DFT results

Task: estimate the LDA result for VMnIrNi [Pmmm] (on the lattice of VMnIrRh) (remark: doubtful).
Answer: average DOS within approximately ±0.2 eV of the Fermi level 0.938 states/eV per atom, mean Fermi speed 2.880 10⁵ m/s, spin polarisation near the Fermi level 4.17 % and max. atomic spin moment m_s 2.077 Bohr magnetons

Q: What does HSE06 give for Zn3Pt2SrBa [Cm, No. 8]?
A: The average DOS within approximately ±0.2 eV of the Fermi level is 0.362 states/eV per atom.

Q: What does MS0 give for 1T-VTe2 [P-3m1, No. 164] (under biaxial strain of -3% in the (0001) plane)?
A: The average DOS within approximately ±0.2 eV of the Fermi level is 0.411 states/eV per atom, the mean Fermi speed is 3.403 10⁵ m/s, the spin polarisation near the Fermi level is 52.02 % and the max. atomic spin moment m_s is 1.482 Bohr magnetons.

Task: estimate the LDA (VWN) result for anti-CdI2-type Ti2O (sheared by +4.5% between the [0001] and [1-100] axes).
Answer: average DOS within approximately ±0.2 eV of the Fermi level 0.373 states/eV per atom and mean Fermi speed 3.720 10⁵ m/s